DFT results

According to r2SCAN's bands and phonons, by Fröhlich's formula, karrooite (magnesium dititanate) (Cmcm) has a Fröhlich polaron coupling constant for the carrier type with stronger coupling, using phonons from r2SCAN of 3.4. According to r2SCAN's bands and phonons, by Fröhlich's formula, PbZrO4 (Cmmm) has a Fröhlich polaron coupling constant for the carrier type with stronger coupling, using phonons from r2SCAN of 2.9.